Simulation summary

DFT-HSE06 predicts that a tetragonal PdAgZn2(1 1 0) slab (#123) (8.0 Å film) (remark: doubtful: it includes the strain energy of another functional's geometry) has a surface energy γ of 1.06 J m⁻². DFT-HSE06 predicts that a tetragonal Ta5WRu4(1 1 0) slab (#123) (4.5 Å film) (remark: doubtful: it includes the strain energy of another functional's geometry) has a surface energy γ of 2.47 J m⁻². SevenNet-0 (machine-learned potential) gives a tetragonal Hf4NiSn(1 0 1) slab (#124) (4.2 Å film) a surface energy γ of 1.50 J m⁻². DFT-PBEsol predicts that an orthorhombic BaPdS2(1 1 0) slab (#63) (11.3 Å film) has a surface energy γ of 0.38 J m⁻². DFT-PBEsol gives the (0001) surface of Ni3AuSb8 (R-3) (10.9 Å film) a surface energy γ of 1.15 J m⁻². r2SCAN+SOC predicts that a monoclinic RbAgHgTe2(1 0 0) slab (#12) (20.6 Å film) (remark: doubtful: it includes the strain energy of another functional's geometry) has a surface energy γ of 0.16 J m⁻². DFT-PBEsol gives a cubic ZrB12(0 0 1) slab (#225) (7.4 Å film) a surface energy γ of 4.04 J m⁻². DFT-r2SCAN predicts that a tetragonal TiNiGe2(1 0 0) slab (#129) (3.7 Å film) (remark: doubtful: it includes the strain energy of another functional's geometry) has a surface energy γ of 1.23 J m⁻². DFT-PBEsol gives a trigonal Sc2AuGa3(11-20) slab (#156) (10.8 Å film) a surface energy γ of 1.52 J m⁻². SCAN+rVV10 gives the (11-20) surface of Ti2CSb (R-3m) (9.6 Å film) (remark: doubtful: it includes the strain energy of another functional's geometry) a surface energy γ of 1.96 J m⁻². Experimentally, Mo (Im-3m) has a mean surface energy of 1.96 J/m² (solid-vapor, at the melting point). DFT (LDA) gives a cubic Mo(0 0 1) slab (#223) (10.6 Å film) (remark: doubtful: it includes the strain energy of another functional's geometry) a surface energy γ of 3.29 J m⁻². DFT-PBEsol gives an orthorhombic ReFeP(0 1 0) slab (#62) (5.6 Å film) a surface energy γ of 3.17 J m⁻². DFT-HSE06 gives the (110) surface of CaLa2Cu3 (P4/mmm) (10.0 Å film) (remark: doubtful: it includes the strain energy of another functional's geometry) a surface energy γ of 0.70 J m⁻². DFT-PBEsol predicts that a hexagonal Ba2Ag3In6(10-10) slab (#189) (22.3 Å film) has a surface energy γ of 0.67 J m⁻². DFT-HSE06 gives the (10-10) surface of Mg3PdAl3Ge2 (P-62m) (5.8 Å film) (remark: doubtful: it includes the strain energy of another functional's geometry) a surface energy γ of 1.03 J m⁻². SevenNet-l3i5 (machine-learned potential) predicts that a tetragonal Sc2S(1 1 0) slab (#129) (10.2 Å film) has a surface energy γ of 0.70 J m⁻². r2SCAN+D3(BJ) gives a rhombohedral Y2SiSe(10-10) slab (#166) (4.7 Å film) a surface energy γ of 1.36 J m⁻². DFT (LDA) gives an orthorhombic ZnGaSnSb3(1 0 0) slab (#44) (8.8 Å film) (remark: doubtful: it includes the strain energy of another functional's geometry) a surface energy γ of 0.64 J m⁻². DFT-HSE06 predicts that an orthorhombic Ti2VGe6(0 0 1) slab (#21) (20.0 Å film) (remark: doubtful: it includes the strain energy of another functional's geometry) has a surface energy γ of 1.73 J m⁻². optB88-vdW predicts that a cubic ZrAuIn(1 1 0) slab (#216) (15.9 Å film) (remark: doubtful: it includes the strain energy of another functional's geometry) has a surface energy γ of 1.80 J m⁻². DFT-HSE06 gives a rhombohedral La2YSc(11-20) slab (#160) (7.0 Å film) (remark: doubtful: it includes the strain energy of another functional's geometry) a surface energy γ of 0.86 J m⁻². SOGGA gives an orthorhombic Hf3P(0 1 0) slab (#63) (15.4 Å film) (remark: doubtful: it includes the strain energy of another functional's geometry) a surface energy γ of 2.17 J m⁻². r2SCAN+rVV10+SOC gives a tetragonal Tl2CdGeSe4(0 0 1) slab (#121) (10.0 Å film) a surface energy γ of 0.91 J m⁻². DFT-r2SCAN predicts that a tetragonal Ag2Cu(0 0 1) slab (#129) (11.1 Å film) has a surface energy γ of 1.02 J m⁻².